Formula & Symmetry & System & Theory & Mean nearest-neighbor separation [Å] & z_max − z_min of the slab's atomic positions [Å] & Minimum interatomic distance [Å] \\
\hline
Ti₂WSi₂(101) slab & P4/mbm, No. 127 & t_film = 10.6 Å & r2SCAN & 2.464 & 10.11 & 2.347 \\
MnFeCoNi & I-4m2 & (100) surface, 3.5 Å film & PBEsol & 2.387 & 2.382 & 2.331 \\
LaRuSbO6 & P312 & (11-20) surface, 5.3 Å film & HSE06 & 1.884 & 4.665 & 1.716 \\
TiNb(110) slab & Pm-3m, No. 221 & t_film = 18.2 Å & r2SCAN & 2.763 & 16.05 & 2.671 \\